Computed values

[DFT-r2SCAN] La1 Pt1 Tl1 (P-62m): unscreened free-electron (Drude) plasma energy = 3.19 eV, minimum unscreened plasma energy over polarizations = 2.80 eV, lowest volume plasmon energy Ep = 11.23 eV, quasi-static Q_LSPR (−ε1/ε2) at 633 nm = 0.34, opaque-surface solar absorptance α_sol = 44 %, luminous transmittance T_lum for a 10 nm thin film = 28 %
[DFT-r2SCAN] Ag3 Mg3 Rh2 (P-62m): reflection dip wavelength λ_dip = 510 nm, reflectivity at the dip = 51 %
[DFT-r2SCAN] Ba3 O9 W1 Y2 (P-3m1): Pugh's ratio B/G = 1.80, longitudinal elastic wave velocity (vl) = 5.93 km/s, transverse speed of sound = 3.35 km/s, average sound velocity = 3.72 km/s, Debye temperature TD = 444 K, glass limit of κ_lat = 1.1 W/mK
[DFT-r2SCAN] Mg3NiRh2Zn3 (P-62m): Fermi-level density of states = 0.35 per eV per atom